First-principles data

| crystal | system | theory | remark | result |
|---|---|---|---|---|
| Mo solute at the (11-23)[1-100] symmetrical tilt grain boundary in hcp Ru | substituting for Ru 1.2 Å from the boundary plane, one solute atom per 0.83 nm² | DFT-r2SCAN | this method missed its lab check | segregation energy ΔE_seg from a bulk Ru substitutional site (negative if bound) -0.19 eV |
| a-HfO2 (6.7 OH/nm²) after dissociative adsorption of MoOCl4 into MoOCl3* and Cl* | reaction MoOCl3* + H2 → MoHCl3(OH)* (with further changes of bonds), 1.19 nm² cell, gas at 10 Pa | transition-state theory on optB88-vdW//r2SCAN+rVV10 | not checked against measurements; one patch of a glass that a learned potential made; other bonds change too; the precursor's own reaction is doubtful; the product can fall back, so it assumes a further step that takes 1 s; the reference surface relaxed to a lower form; with estimated vibrations | log10 of the site-normalized net reaction rate in s⁻¹ at 150 °C, with competing channels neglected -18.9; log10 of the site-normalized net reaction rate in s⁻¹ at 250 °C, with competing channels neglected -14.9; log10 of the site-normalized net reaction rate in s⁻¹ at 350 °C, with competing channels neglected -13.4; log10 of the site-normalized net reaction rate in s⁻¹ at 450 °C, with competing channels neglected -13.2 |